formula	symmetry	case	functional	theoretical gap between filled and empty levels [eV]
Sn2GeSi9	P1	Al substituting for Sn (next to 2 Ge and 2 Si), 1 in 4	SG4	0.000
LiCu2SbSe4	I-42m	Pb substituting for Sb, 1 in 4	PBEsol	0.000